Si6GeC2Sn3 (space group Cm) by LAK (remark: doubtful) -> N(E) within ~0.4 eV of EF 0.264 states/eV per atom
chalcopyrite silver selenogallate(110), 6.4 Å slab by AM05 -> EA 4.10 eV